Simulation summary

crystal & symmetry & functional & width of the transparency window above the lowest plasmon [eV] & spectral width of the hyperbolic region [eV] & CIE 1976 a,b chroma & lightness L* & a* value & b* \\
\hline
Li2BiSb & P4/mmm, No. 123 & r²SCAN & 0.00 & 1.47 & 2 & 85 & -1 & -1 \\
CaTaN2 & P63/mmc & r²SCAN & 0.00 & 0.44 & 12 & 54 & 7 & -9 \\